A Ta atom (in C8H20N2OTa; bonded to 2 N and O, and to O of the surface) of the adsorbed product of the step O-Ta(NtBu)(NEt2)2* + H2O → O-Ta(NtBu)(NEt2)(OH)* + HNEt2 (earlier: Ta(NtBu)(NEt2)3 binds at O-H and loses NEt2 as HNEt2) on non-crystalline Ta₂O₅ carrying 4.7 OH per nm² of surface (coverage = 0.79/nm2) was studied in HSE06 ΔSCF on r²SCAN+rVV10 geometries (remark: not checked against measurements; one small patch, and a learned potential made the glass; the surface is metastable, as it has a lower form; the product may have lower forms; less sure for a transition metal in a compound), where its core-level Ta 4f7/2 binding-energy shift (relative to Ta bonded to 4 N in gaseous Ta(NtBu)(NEt2)3) equals 0.74 eV.

Cl on O's site next to Si on Al's site in α-Al2O3 [R-3c] (charge -1, spin 1/2, about C1 symmetry, nucleus: Cl with 3 Al at 2.13 to 2.22 Å, part of the defect, 2.71 Å from the atom with the most spin) was studied in HSE06 (remark: the sign means little, as η is near 1), where its quadrupolar coupling constant C_Q of chlorine-35 equals 16.2 MHz and its asymmetry parameter η equals 0.96.

The band of the rock of CH3 bonded to C (mixed with the rock of CH2 bonded to two C; rock of CH2 bonded to C and Si; one mode per cell) at the reacting site after the step Si-H* + Si(nPr)(OMe)3 → Si-Si(nPr)(OMe)2* + MeOH on dimerized Si(100) slab (2×1 reconstruction, one terminal H per dimer atom) (A_cell = 1.2 nm²) was studied in rev-vdW-DF2 (remark: the product may have lower forms), where its vibrational frequency in the harmonic approximation equals 773 cm-1.

A Sc dopant on a Ga site neighboring a Mn dopant on a Ga site in wurtzite GaN (charge +2, spin 1, about Cs symmetry, nucleus: Mn with 4 N at 1.78 to 1.81 Å, part of the defect and with the most spin) was studied in HSE06, where its atomic spin population (Voronoi partitioning) equals 2.194 electrons, its s-orbital spin population in the atom's PAW sphere equals 0.016 electrons, its local p-channel spin population (PAW-sphere projection) equals -0.009 electrons and its d-orbital spin population in the atom's PAW sphere equals 2.161 electrons.

The 13 non-hydroxyl O atoms (those within 4 Å of the defect) at interstitial H (charge +1; as a hydroxyl; nearest metals Zn at 2.3 Å, In at 2.6 Å, In at 2.6 Å, In at 2.6 Å and In at 3.0 Å) in amorphous InGaZnO_x (In/Ga/Zn molar ratio 3/1/1) was studied in r2SCAN (remark: not checked against measurements; a learned potential made the glass; the structure isn't a minimum in HSE06; includes a lasting rearrangement of the glass; without the cell's charged background, about 0.2 eV higher per unit of positive charge), where its site-averaged initial-state O 1s CLBE shift relative to the same sites without the defect equals 0.10 eV.

Within optB88-vdW//rev-vdW-DF2, the reaction SiH3N(CH3)2* → N(CH3)2* + SiH3* on Si-terminated tetragonal MoSi2(112) precovered with 4.0 N(CH3)2 per nm² (lateral cell area: 1.24 nm²) (remark: the same calculation in rev-vdW-DF2 missed its lab check on clean surfaces' barriers; the surface itself rearranges; DFT didn't follow the whole path) is found to have an activation energy (E_a) relative to the adsorbed reactant state of 1.86 eV and a transition-state level on the energy profile, with the gas-phase reactant as zero of 1.34 eV.

Within HSE06 + one-dimensional multiphonon theory, interstitial H neighboring interstitial H in beta-Si₃N₄ (spin-polarized, total moment 1 μB at charge state -1 and 0 μB at charge state -2, not the lowest-energy structure but a metastable one at charge state -1) (remark: one charge is never the lowest (negative U); the pair isn't bound at some charges; such values missed their lab check badly, and real capture can be far faster) is found to have a σ_n(T = 300 K) for direct multiphonon capture of an electron at a defect of charge -1 of 1.2e-20 cm², a σ_n(T = 150 K) for direct multiphonon capture of an electron at a defect of charge -1 of 1e-21 cm², a σ_n(T = 450 K) for direct multiphonon capture of an electron at a defect of charge -1 of 6.1e-20 cm², a direct multiphonon electron capture coefficient at 300 K for the defect in charge state -1 of 1.6e-13 cm³/s and an E_a of the electron capture cross section around 300 K, defect initially in charge state -1 of 0.10 eV.

Within TASK, a Ga vacancy near the interface of Al2O3 on GaN(0001) (0.8 Å into the GaN from interface 1, the Ga face, (0001), of GaN against Al2O3) (remark: one site in one model; a metastable level in HSE06; the defect moves or rebonds away from this site; includes a wider rearrangement of the stack; a broken-symmetry spin state; the same calculation in HSE06 missed its lab check) is found to have an energy of the +1/0 transition level relative to the valence-band edge of GaN of 1.49 eV.

Within PBEsol on HSE06 geometries, Si on La's site next to interstitial O in hexagonal La2O3 [P-3m1] (charge +2, spin 1/2, about Cs symmetry, nucleus: O with 1 O at 1.32 Å and 5 La at 2.58 to 3.20 Å, 1.32 Å from the atom with the most spin) is found to have a ¹⁷O isotropic hyperfine coupling constant of -14.2 MHz, a ¹⁷O anisotropic hfi parameter (A∥ − a)/2 of -56.0 MHz, a ¹⁷O quadrupole coupling constant of -13.5 MHz and an atomic spin population (Voronoi partitioning) of 0.327 electrons.

a (111) superlattice of perovskite BaTiO3 and CaTiO3 (2 and 2 cation planes in turn, stress-free, space group R3, pseudocubic axes a ≤ b ≤ c) was studied in r²SCAN+rVV10 (remark: not checked against measurements; the cell is polar, so this may be a frozen ferroelectric's response), where its ionic polarization calculated from formal charges equals 25.1 μC cm⁻².

A surface Si atom (bonded to 3 C, and to N of the adsorbate; level with the adsorbate-free surface's top heavy atom; one of 3 alike) beside intact adsorbed Hf(NMe2)4 on bare 4H-polytype SiC(112̄0) (coverage = 0.93/nm2) was studied in r²SCAN+rVV10 (remark: partly dissociated, with a bond stretched by over 18%), where its shortest Si–C bond length equals 1.81 Å, its distance from Si to its farthest bonded C neighbor equals 1.91 Å and its Si–N bond length to the adsorbate equals 1.91 Å.

the gas-phase ion-pair formation e⁻ + YCp2Br → YCp2⁺ + Br⁻ + e⁻ was studied in r²SCAN-D4//ωB97X-D3(BJ) (remark: not checked against measurements), where its E_th (thermochemical, 0 K) equals 6.37 eV.

Within r²SCAN+rVV10, a 5-layer stack of InSe in AbbA BccB CaaC AbbA CaaC stacking (sites lettered from the bottom, anions in capitals) (remark: not checked against measurements) is found to have an electrostatic potential offset of layer 5 relative to layer 4 (averaged over each layer's atoms, layers labelled from the bottom) of -12.3 mV and an areal density of electrons transferred upward from layer 4 to layer 5 of -0.23 ×10¹² cm⁻².

grain boundary diffusion of Nb along the Σ5 (210)[001] symmetric tilt grain boundary in fcc Rh was studied in RPBE (remark: the same calculation in r2SCAN missed its lab check), where its diffusion activation energy along [001], including any defect formation equals 1.98 eV, its diffusion activation energy along [12̄0], including any defect formation equals 2.22 eV, its activation energy in the easiest direction minus the bulk value equals -1.45 eV and its minimum Q_gb plus segregation energy, relative to lattice diffusion equals -1.53 eV.

Within DD-r²SCAN, a N dopant on an O site in monoclinic ZrO₂ (on O bonded to 3 Zr at 2.09 Å on average, magnetization 1 μB per cell at charge +2 and 0 μB per cell at charge +1, not the lowest-energy form at charge +1) (remark: it has rearranged away from the named sites; one charge is never the lowest (negative U); the host also self-traps holes; such barriers missed their lab check, and real ones can be far lower) is found to have a Marcus barrier for hole capture in charge state +1 of 0.18 eV.

Within rev-vdW-DF2, an ordered monolayer of the phosphonic acid C11H26NO3P (R-PO(OH)2 → RPO3H* + ½ H2, R = 11-aminoundecyl) on (111) face of bare iridium (molecules packed at 4.49 per nm², 2 to a cell) (remark: this kind of calculation missed its lab check; such changes were mostly too negative) is found to have a ΔΦ of -2.56 eV.